Simulation summary

| Compound | Space group | Case | Theory | Result |
|---|---|---|---|---|
| Fe3Pt2Ni3 | P-4m2 | - | SevenNet-l3i5 (machine-learned potential) | GH 50.73 GPa; Hill Young's modulus EH 139.1 GPa; elastic tensor component C11 213.0 GPa; elastic tensor component C12 169.1 GPa; elastic tensor component C13 152.2 GPa; elastic tensor component C33 243.4 GPa |
| Mo3Re5 | P4/mmm, No. 123 | - | PET-OMat-S (machine-learned potential) | GH 95.04 GPa; Hill Young's modulus EH 258.0 GPa; elastic tensor component C11 399.0 GPa; elastic tensor component C12 250.2 GPa; elastic tensor component C13 253.5 GPa; elastic tensor component C33 404.0 GPa |
| B3AlP3As | Pmm2, No. 25 | - | GFN1-xTB (tight binding) | GH 75.09 GPa; Hill Young's modulus EH 188.2 GPa; Poisson's ratio νH in the Hill approximation 0.253; HV (empirical estimate) 11.34 GPa; polycrystalline P-wave velocity 8.295 km s⁻¹ |
| ThRhAs | F-43m | on the lattice of ThRhSb | MACE-MPA-0 (machine-learned potential) | GH 12.24 GPa; Hill Young's modulus EH 34.09 GPa; elastic tensor component C11 68.39 GPa; elastic tensor component C12 45.35 GPa; elastic tensor component C44 12.74 GPa; Poisson's ratio νH in the Hill approximation 0.393 |